Computed values

r2SCAN+rVV10 run on Cu2MgIn2S5(011) surface (space group C222_1, No. 20) finished: valence band maximum below the vacuum level = 5.28 eV
r2SCAN run on cubic Laves phase TiCr2 finished: formation energy per atom = 0.08 eV/atom